Calculated properties

1. Zr5Al3N (P6_3/mcm), Ga_Al, 1-in-12 replacement: r²SCAN-L (remark: doubtful: it includes the strain energy of another functional's geometry) substitution energy -0.38 eV
2. c-Zr3N4, Br_N, 1-in-16 replacement: r2SCAN meta-GGA substitution energy 5.41 eV
3. Hf3S4Te2 (P3m1), Zr substituting for Hf (site 2 of 3), 1 in 12: rev-vdW-DF2 (remark: doubtful: it includes the strain energy of another functional's geometry) substitution energy 0.12 eV
4. MoAl5 (P6_322), Ir_Al (site 2 of 3), 1-in-40 replacement: DFT (PBEsol) substitution energy -0.08 eV
5. Cu3AsS4 (I-42m), Co_Cu (site 1 of 2), 1-in-15 replacement: r2SCAN meta-GGA substitution energy 0.76 eV
6. NbNi3Se4 (P-43m), Pt_Ni, 1-in-12 replacement: r2SCAN meta-GGA substitution energy 0.37 eV
7. Hg2SeTe (P3m1), I_Te (site 1 of 3), 1-in-9 replacement: PET-OMAD-S+D3(BJ) (machine-learned potential) substitution energy -0.74 eV
8. Y2Pt3ZnGa4 (C222), Au_Pt (4-fold site), 1-in-9 replacement: PET-OMat-S (machine-learned potential) substitution energy 0.70 eV